BaAg3P in P3m1
functional: r2SCAN
density: 7.06 g/cm³
energy above competing phases: 97 meV/atom
cohesive energy: 3.24 eV/atom
states at Fermi level: 0.11 per eV per atom

CdCoCr4S8 in F-43m
functional: r2SCAN
volume: 18.4 Å³/atom

InAlSn3N4 in R3m
functional: r2SCAN+rVV10
density: 6.49 g/cm³
energy above competing phases: 120 meV/atom
cohesive energy: 4.29 eV/atom
states at Fermi level: 0.11 per eV per atom

scheelite-type calcium selenate
functional: DD-r2SCANH with spin-orbit coupling
excess of the least direct gap over the band gap by DD-r2SCANH: 0.04 eV

WTc4 in I4/m
functional: r2SCAN
energy of formation: 0.12 eV/atom

Cs4Li2Cu5GaF24 in P2/m
functional: r2SCAN+U
remark: the magnetic order is undecided
net moment: 0.06 μB/atom

Ba4Mo2TcO12 in P63mc
functional: r2SCAN+U
density: 6.38 g/cm³
energy above competing phases: 31 meV/atom

Zn3TeSe2O4 in P2_1
functional: r2SCAN+rVV10
energy of formation: -1.11 eV/atom